[r2SCAN+rVV10 with HSE06 band edges] cubic NdMg2(100)/cubic AlSb(100) stack, coincidence cell 2 (remark: this method failed a lab check: a barrier's change between two metals on one substrate; 4f levels left out): electron barrier = 0.704 eV, hole barrier = 0.851 eV
[r2SCAN+rVV10 with HSE06 band edges] orthorhombic Y3Ge4(001)/hexagonal GaN(10-10) stack (remark: this method failed a lab check: a barrier's change between two metals on one substrate): electron barrier = 0.874 eV, hole barrier = 2.33 eV
[r2SCAN with HSE06 band edges] InAlAs2(110)/V interface (remark: this method failed a lab check: a barrier's change between two contacts on one III–V crystal; this method failed a lab check: a barrier's change between two nitrides or other such compounds on Si or Ge): electron barrier = 0.339 eV, hole barrier = 1.02 eV
[r2SCAN+rVV10 with HSE06 band edges] I41/amd Sn(100) on Pa-3 SrN2O6(100) (remark: this method failed a lab check: a barrier's change between two metals on one substrate): electron barrier = 0.665 eV, hole barrier = 5.12 eV